Computed values

At the r2SCAN+rVV10 level, MgInAlSe₄ [I-4] (at 300 K) shows a force from third-order IFCs as % of that from second-order IFCs at classical thermal displacements of 19, a four-phonon percentage of the total scattering rate of heat-carrying phonons of 9 and a coherence contribution to lattice thermal conductivity in percent of 1.
According to r2SCAN+rVV10, Ba₂P₇I [P2₁/m] (at 600 K) has a force from third-order IFCs as % of that from second-order IFCs at classical thermal displacements of 24, a four-phonon percentage of the total scattering rate of heat-carrying phonons of 15 and a coherence contribution to lattice thermal conductivity in percent of 19.
At the r2SCAN+U level, LiNi₂P₃O₁₀ [P2₁/m] (at 300 K) shows a force from third-order IFCs as % of that from second-order IFCs at classical thermal displacements of 13, a four-phonon percentage of the total scattering rate of heat-carrying phonons of 10 and a coherence contribution to lattice thermal conductivity in percent of 8.
At the r2SCAN level, Zn5In2S8 [I-4m2] (at 300 K) shows a force from third-order IFCs as % of that from second-order IFCs at classical thermal displacements of 20, a four-phonon percentage of the total scattering rate of heat-carrying phonons of 10 and a coherence contribution to lattice thermal conductivity in percent of 2.
According to r2SCAN+U, BiMnO(PO₄) [P2₁/c] (at 300 K) has a force from third-order IFCs as % of that from second-order IFCs at classical thermal displacements of 13, a four-phonon percentage of the total scattering rate of heat-carrying phonons of 13 and a coherence contribution to lattice thermal conductivity in percent of 23.
At the r2SCAN level, ordered Mg₀.₇₅Cd₀.₂₅O [Pmn2₁] (at 600 K) shows a force from third-order IFCs as % of that from second-order IFCs at classical thermal displacements of 27, a four-phonon percentage of the total scattering rate of heat-carrying phonons of 12 and a coherence contribution to lattice thermal conductivity in percent of 5.
At the r2SCAN+rVV10 level, MgGa₂Se₂S₂ [R-3m] (at 600 K) shows a force from third-order IFCs as % of that from second-order IFCs at classical thermal displacements of 25, a four-phonon percentage of the total scattering rate of heat-carrying phonons of 14 and a coherence contribution to lattice thermal conductivity in percent of 3.
At the r2SCAN level, Na₂Mg₂P₃O₉N [P2₁3] (at 600 K) shows a force from third-order IFCs as % of that from second-order IFCs at classical thermal displacements of 18, a four-phonon percentage of the total scattering rate of heat-carrying phonons of 28 and a coherence contribution to lattice thermal conductivity in percent of 56.
According to r2SCAN, B31 nickel monosilicide (at 300 K) has a force from third-order IFCs as % of that from second-order IFCs at classical thermal displacements of 17, a four-phonon percentage of the total scattering rate of heat-carrying phonons of 3 and a coherence contribution to lattice thermal conductivity in percent of 1.
According to r2SCAN, aluminum trifluoride [Im-3] (at 300 K) has a force from third-order IFCs as % of that from second-order IFCs at classical thermal displacements of 13, a four-phonon percentage of the total scattering rate of heat-carrying phonons of 7 and a coherence contribution to lattice thermal conductivity in percent of 7.
At the r2SCAN+rVV10 level, NaSrAs [P-62m] (at 300 K) shows a force from third-order IFCs as % of that from second-order IFCs at classical thermal displacements of 18, a four-phonon percentage of the total scattering rate of heat-carrying phonons of 9 and a coherence contribution to lattice thermal conductivity in percent of 5.
According to r2SCAN+rVV10, ordered AuSe₀.₅S₀.₅ [Cm] (at 300 K) has a force from third-order IFCs as % of that from second-order IFCs at classical thermal displacements of 18, a four-phonon percentage of the total scattering rate of heat-carrying phonons of 13 and a coherence contribution to lattice thermal conductivity in percent of 0.00.